{"formula": "Ti3Ru5P4", "sg": "#6", "xc": "r²SCAN", "ΔH_f [eV/atom]": -0.97}
{"formula": "Tl3YPu2S6", "sg": "#12", "xc": "r2SCAN+rVV10", "electron m* (∥ b) [m₀]": 29}
{"formula": "NaInAs", "sg": "C2/m", "xc": "r2SCAN+rVV10", "electron m* (∥ b) [m₀]": 0.12, "effective electron mass at 9° to the [10−1] direction [m₀]": 0.17, "electron effective mass along a direction 23° from the reciprocal axis c* [m₀]": 0.39}
{"formula": "Sr3AuN", "sg": "#221", "xc": "r2SCAN+rVV10", "remark": "metallic, and in good metals electrons carry most of the heat", "bulk/shear modulus ratio": 1.86, "longitudinal sound velocity v_L [km/s]": 3.73, "sound velocity v_T (shear mode) [km/s]": 2.09, "mean sound velocity v_m [km/s]": 2.33, "T_D [K]": 231, "κ_ph,min [W m⁻¹ K⁻¹]": 0.49}
{"formula": "PtAuBi4", "sg": "#14", "xc": "r2SCAN+rVV10", "Bi 6p electron count per atom (filled states)": 3.2, "centroid of the occupied Bi 6p PDOS (E_F = 0) [eV]": -3.07}
{"formula": "CeCo9Ge4", "sg": "#140", "xc": "r²SCAN", "μ_0M [T]": 0.88, "spin polarization at E_F [%]": 3}
{"formula": "HfTaB2", "sg": "Amm2", "xc": "r²SCAN", "principal EFG component V_zz at the Hf site [×10²¹ V/m²]": -7.10, "quadrupole asymmetry parameter for hafnium": 0.46, "absolute value of eQV_zz/h at the hafnium nucleus [MHz]": 578, "position of the highest-frequency peak in the hafnium NQR spectrum [MHz]": 121, "principal EFG component V_zz at the Ta site [×10²¹ V/m²]": -11.3, "quadrupole asymmetry parameter for tantalum": 0.29}
{"formula": "ZrTi2Ni4Sb4", "sg": "#121", "xc": "r²SCAN", "Zr 4d electron count per atom (filled states)": 3.2, "zirconium 4d band centre (filled states only, valence band top at zero) [eV]": -2.24, "Ti 3d electron count per atom (filled states)": 2.9, "titanium 3d band centre (filled states only, valence band top at zero) [eV]": -1.72, "Ni 3d electron count per atom (filled states)": 8.9, "nickel 3d band centre (filled states only, valence band top at zero) [eV]": -1.97}
{"formula": "Nb2V3Fe", "sg": "#194", "xc": "r²SCAN", "ω_p [eV]": 3.31, "root-mean-square Fermi velocity [×10⁵ m/s]": 2.89, "electrical resistivity times electron MFP [×10⁻¹⁶ Ω m²]": 14.3, "minimum plasma energy ħω_p [eV]": 3.03, "maximum Drude plasma frequency [eV]": 3.81, "resistivity × MFP along the best axis [×10⁻¹⁶ Ω m²]": 12.4}
{"formula": "LiAlB14", "sg": "Imma", "xc": "r2SCAN shifted to the HSE06 gap", "refractive index n (λ → ∞)": 2.84, "high-frequency relative permittivity": 8.06, "n at 589 nm": 2.99, "long-wavelength birefringence": 0.028, "birefringence at 589 nm": 0.054, "optical absorption edge at 1 μm⁻¹ (direct transitions only) [eV]": 2.97}
{"formula": "Rh2Zr2O7", "sg": "Fd-3m", "xc": "r²SCAN", "average Bader charge of Rh [e]": 1.36, "average Bader charge of Zr [e]": 2.69, "average Bader charge of O [e]": -1.16}
{"formula": "CoAuS2", "sg": "#166", "xc": "r²SCAN", "mean Au Bader volume [Å3]": 23.4, "mean Co Bader volume [Å3]": 9.0, "mean S Bader volume [Å3]": 17.5}